Simulation summary

Formula, Space group, Case, Functional, Result
AlInO3, R3c, -, mBJ, CBM effective mass 0.37 m₀
CsRbLiInCl6, F-43m, -, MACE-MPA-0 (machine-learned potential), K0 21 GPa
WMoTe4, P-6m2, "In substituting for Mo, 1 in 4", rev-vdW-DF2, calculated electronic gap between occupied and empty levels 0.000 eV
AuAg, R-3m, "(10-11) facet, 7.5 Å film", DFT (PBE), density of states within about 0.2 eV of the Fermi energy 0.308 states/eV per atom
TiGeO4, Cmmm, "(010) facet, 12.9 Å film", RPBE, conduction band minimum below the vacuum level 6.17 eV
ordered In0.75Ga0.25As, P-43m, "neutral In-on-As antisite defect (InAs), 32-atom cell, from the pure elements", DFT (PBE), formation energy E_f 2.12 eV
Cd2HgS3, I-4m2, "neutral S-on-Hg antisite defect (SHg), under +1% of biaxial strain in the (001) plane, 30-atom cell", DFT (PBEsol), calculated widest band gap in the vicinity of the Fermi level 0.567 eV; calculated electronic gap between occupied and empty levels 0.567 eV
ordered Mg0.5Hg0.5SiO3, R3, -, HSE06@PBE, calculated band gap 3.78 eV